RPA@r²SCAN run on Ga2Mg [P6/mmm, hexagonal] finished: formation energy = -0.09 eV/atom [experiment: Ga2Mg (phase not stated): formation enthalpy = -34.2 kJ/mol (referred to solid Mg and solid Ga)]
vdW-DF run on InAl4NAs4 [R3m] (remark: doubtful: it includes the strain energy of another functional's geometry) finished: formation energy = -0.48 eV/atom
r2SCAN run on Ti2Si3 [P63/mmc, hexagonal] finished: formation energy = -0.40 eV/atom
PET-OMAD-S (machine-learned potential) run on Li2Cs3I5 [Imm2, orthorhombic] finished: formation energy = -1.54 eV/atom
r²SCAN+SOC run on Al4Ga2Ba [Cmmm, orthorhombic] finished: formation energy = -0.26 eV/atom
r²SCAN+rVV10 run on Bi3Pt2Fe2Zr4Sb [C2, monoclinic] finished: formation energy = -0.60 eV/atom
MACE-MPA-0 (machine-learned potential) run on Ga2Pt2YSr [P-3m1, trigonal] finished: formation energy = -0.98 eV/atom
LDA run on Zn2LiNaI6 [Cm, monoclinic] (remark: doubtful: it includes the strain energy of another functional's geometry) finished: formation energy = -1.10 eV/atom
PET-MAD-S 1.6 (machine-learned potential) run on GaCuLaSr [F-43m, cubic] finished: formation energy = -0.28 eV/atom
MS2 run on In2B6N5P3 [P3m1, trigonal] (remark: doubtful: it includes the strain energy of another functional's geometry) finished: formation energy = -0.06 eV/atom
PBEsol run on Li2CaSrP2 [P-3m1, trigonal] finished: formation energy = -1.03 eV/atom
r2SCAN run on Tl2Se5 [I4/m, tetragonal] finished: formation energy = -0.12 eV/atom
revTPSS run on Pd2CaAs4 [I4/mmm, tetragonal] (remark: doubtful: it includes the strain energy of another functional's geometry) finished: formation energy = -0.31 eV/atom
r2SCAN run on Y6TeO12 [R-3, rhombohedral] finished: formation energy = -3.41 eV/atom
MACE-MPA-0 (machine-learned potential) run on Na2TeO4 (disodium tellurate) [I4/mmm, tetragonal] finished: formation energy = -1.49 eV/atom [experiment: Na2TeO4 (phase not stated): formation enthalpy = -313 kcal/mol, or -1.94 eV/atom (298 K)]
AM05 run on Rb2GeF2Cl4 [C2/m, monoclinic] finished: formation energy = -2.02 eV/atom
PET-OMAD-S (machine-learned potential) run on AlLi2BaS4 [I222, orthorhombic] finished: formation energy = -1.32 eV/atom
r2SCAN run on Ag6As2O6SeS [R3, rhombohedral] finished: formation energy = -0.39 eV/atom
PBEsol run on TiW3C4 [Cmmm, orthorhombic] finished: formation energy = -0.19 eV/atom
r²SCAN+D3(BJ)-ATM run on K2VCl3F [Immm] (remark: not the ground state) finished: formation energy = -2.33 eV/atom
r2SCAN run on Mn3MoGe2C2 [P3m1, trigonal] finished: formation energy = -0.07 eV/atom
r2SCAN run on ZrNH [F-43m] finished: formation energy = -1.33 eV/atom
PBEsol run on K3OI [Pm-3m, cubic] finished: formation energy = -1.34 eV/atom
OFR2 run on VZrSi [P4/nmm, tetragonal] finished: formation energy = -0.77 eV/atom
rMS-RPBEl run on K2PBr5 [C2] finished: formation energy = -1.00 eV/atom
LDA run on SrBaO4 [Pmmm, orthorhombic], 1 + 1 superlattice finished: formation energy = -2.24 eV/atom
AM05+SOC run on IrGa2 [Fm-3m] finished: formation energy = -0.35 eV/atom
r²SCAN+rVV10 run on Zn5CuIr2 [I4/mmm, tetragonal] finished: formation energy = -0.22 eV/atom
MS2 run on SnRbAs [P3m1, trigonal] finished: formation energy = -0.39 eV/atom
r²SCAN+D3(BJ) run on LuH2Br [R-3m, rhombohedral] finished: formation energy = -1.29 eV/atom
PBEsol run on Al2Cu4HfY [P-6m2, hexagonal] finished: formation energy = -0.37 eV/atom
rSCAN run on CaScTaCu2 [I-4m2] finished: formation energy = 0.26 eV/atom